We ran HSE06 ΔSCF on r2SCAN+rVV10 geometries on a C atom (in C2H7HfO3Zn; bonded to 2 H, C and Zn) of the adsorbed product of the step Hf-O-H* + ZnEt2 → Hf-O-ZnEt* + C2H6 (earlier: HfCl4 binds at O-H and loses Cl as HCl, then H2O replaces the grafted group's Cl with OH, releasing HCl (three times)) on low-cristobalite SiO2 (101) facet terminated by single silanols at 4.9/nm² (coverage 0.61 per nm²) (remark: its lab check passed, but had no case like this; the product may have lower forms) and found that its C 1s core-level binding energy (CLBE, from the surface's pre-adsorption vacuum level, aligned to one measured peak) is 289.51 eV.